Calculated properties

[r2SCAN meta-GGA] VRu2Zn [P4/mmm, no. 123], neutral vanadium monovacancy (v_V), 32-atom cell: density of states within about 0.4 eV of the Fermi level = 0.800 states/eV per atom
[DFT (PBEsol)] Zr8Ir5RhCo2 [Cm, no. 8]: density of states within about 0.4 eV of the Fermi level = 0.666 states/eV per atom, highest zone-centre vibration of the computed cell = 234.1 cm⁻¹, energy of mixing from Zr4Rh3Co and Zr4Ir3Co in the Pm structure = -6.504 meV/atom
[DFT-LDA] V2Pt9Ga [P4/mmm, no. 123]: density of states within about 0.4 eV of the Fermi level = 0.910 states/eV per atom, spin polarisation near the Fermi level = 41.86 %, largest spin moment on one atom = 0.942 μB
[HSE03] Ca2Ga7Ge [P-4m2, no. 115], neutral gallium monovacancy (V_Ga) (site 3 of 5), 30-atom cell: density of states within about 0.4 eV of the Fermi level = 0.265 states/eV per atom